Computed values

Tl4Al3Ge3O12F (P-43n) | r2SCAN | formation energy: -2.12 eV/atom